Calculated properties

HgMg$_3$S$_4$ in P$\bar{4}$3m, No. 215; r²SCAN+rVV10; E$_f$ -1.3 eV atom⁻¹
SSc$_2$Se$_2$ in C2/m, No. 12; r²SCAN; D$_{calc}$ 4.01 g cm⁻³; formation energy with respect to competing phases 8 meV per atom; cohesion energy 5.25 eV atom⁻¹